InCu4Co [F-43m, cubic], -0.8% equibiaxial strain in (001)
functional: r2SCAN meta-GGA
remark: doubtful: the cells may be in different spin or electronic states, so their differences needn't come from the stated change
mass density: 8.936 g/cc
average distance from each atom to its closest neighbor: 2.515 Å
minimum first-shell distance around In: 2.814 Å
d_max from In to its first coordination shell: 2.957 Å
ε_⊥ (normal to the (001) plane): 2.439 %

BaScRhO6 [P312]
functional: r2SCAN meta-GGA
mass density: 4.537 g/cc
unit-cell edge length a: 5.338 Å
length of lattice vector c: 5.654 Å

MoPt2S4Te2 [C2/m]
functional: r2SCAN meta-GGA
mass density: 6.845 g/cc
average distance from each atom to its closest neighbor: 2.469 Å
unit-cell edge length a: 19.24 Å
lattice constant b: 3.522 Å
length of lattice vector c: 6.262 Å
conventional unit-cell parameter β: 96.11 deg

AgRu4Nb3 [I4/mmm, tetragonal]
functional: DFT (PBEsol)
mass density: 10.71 g/cc
average distance from each atom to its closest neighbor: 2.650 Å
unit-cell edge length a: 4.427 Å
length of lattice vector c: 12.51 Å
Ag-site bond length averaged over the 14 nearest neighbours: 2.902 Å

TiMoIr4Ag2 [P-4m2]
functional: r2SCAN meta-GGA
mass density: 15.63 g/cc
average distance from each atom to its closest neighbor: 2.721 Å
unit-cell edge length a: 3.846 Å
length of lattice vector c: 8.103 Å
Ir-site bond length averaged over the 12 nearest neighbours: 2.769 Å

AlCu4Lu5 [P4/mmm, tetragonal]
functional: r2SCAN meta-GGA
mass density: 9.814 g/cc
average distance from each atom to its closest neighbor: 2.915 Å
unit-cell edge length a: 3.372 Å
length of lattice vector c: 17.20 Å
average distance from the Lu site to its first coordination shell: 3.026 Å

Pd2Pt3Fe2 [C2/m, monoclinic]
functional: DFT (PBEsol)
mass density: 15.36 g/cc
average distance from each atom to its closest neighbor: 2.666 Å
unit-cell edge length a: 8.964 Å
lattice constant b: 2.719 Å
length of lattice vector c: 8.112 Å
conventional unit-cell parameter β: 95.53 deg

CaFe5 [P6/mmm]
functional: r2SCAN meta-GGA
mass density: 5.744 g/cc
average distance from each atom to its closest neighbor: 2.558 Å
unit-cell edge length a: 5.227 Å
length of lattice vector c: 3.901 Å
average distance from the Fe site to its first coordination shell: 2.515 Å

Hg5Mg3S7Se [P3m1, trigonal]
functional: r2SCAN meta-GGA
mass density: 5.679 g/cc
average distance from each atom to its closest neighbor: 2.516 Å
unit-cell edge length a: 4.149 Å
length of lattice vector c: 27.05 Å
Mg-site bond length averaged over the 4 nearest neighbours: 2.483 Å

Mg2PdK2Cl8 [C2/m, monoclinic]
functional: DFT (PBEsol)
mass density: 2.722 g/cc
average distance from each atom to its closest neighbor: 2.438 Å
unit-cell edge length a: 11.42 Å
lattice constant b: 6.548 Å
length of lattice vector c: 8.778 Å
conventional unit-cell parameter β: 106.2 deg

Sn2S3Se [P-1, triclinic]
functional: r²SCAN+D3(BJ)
mass density: 4.783 g/cc
average distance from each atom to its closest neighbor: 2.592 Å
unit-cell edge length a: 7.068 Å
lattice constant b: 7.103 Å
length of lattice vector c: 7.398 Å

CaPdCuGa2 [I-4m2], at 2.5 GPa
functional: r2SCAN meta-GGA
mass density: 6.491 g/cc
average distance from each atom to its closest neighbor: 2.612 Å
minimum first-shell distance around Pd: 2.455 Å
d_max from Pd to its first coordination shell: 2.455 Å
volumetric strain: -3.123 %

BaGaBO4 [Pnma]
functional: r2SCAN meta-GGA
mass density: 5.360 g/cc
average distance from each atom to its closest neighbor: 1.682 Å
unit-cell edge length a: 6.495 Å
lattice constant b: 6.027 Å
length of lattice vector c: 8.923 Å
Ba-site bond length averaged over the 4 nearest neighbours: 2.628 Å

InGa3AsBi3 [Amm2, orthorhombic]
functional: r2SCAN meta-GGA
mass density: 6.851 g/cc
average distance from each atom to its closest neighbor: 2.631 Å
unit-cell edge length a: 4.449 Å
lattice constant b: 8.883 Å
length of lattice vector c: 12.58 Å
Bi-site bond length averaged over the 4 nearest neighbours: 2.765 Å

Pt12Rh3Ir [Imm2, orthorhombic]
functional: r2SCAN meta-GGA
mass density: 18.25 g/cc
average distance from each atom to its closest neighbor: 2.568 Å
unit-cell edge length a: 4.326 Å
lattice constant b: 15.97 Å
length of lattice vector c: 7.487 Å
average distance from the Pt site to its first coordination shell: 2.772 Å

Zr5S4Se6 [P3m1, trigonal]
functional: r²SCAN+D3(BJ)
mass density: 4.803 g/cc
average distance from each atom to its closest neighbor: 2.621 Å
unit-cell edge length a: 3.739 Å
length of lattice vector c: 30.22 Å
Zr-site bond length averaged over the 6 nearest neighbours: 2.639 Å